Compound; System; Method; Remark; Wave number (harmonic) [cm-1]
α-cristobalite SiO2(101) surface with 4.9 single silanol groups per nm²; "loss peak (mostly the O-H stretch of hydrogen-bonded OH bonded to Si; the lower in wavenumber of 2 such) in the infrared difference spectrum (after less before, reacting groups only, field normal to the surface, 20 cm-1 line width) of the step Sn-O-H* + HfCl4 → Sn-O-HfCl3* + HCl (earlier: SnCl4 binds at O-H and loses Cl as HCl, then H2O replaces the grafted group's Cl with OH, releasing HCl (three times)), in-plane cell area of 1.6 nm²"; r2SCAN+rVV10; "such values missed their lab check in r2SCAN+rVV10; the product may have lower forms"; 3368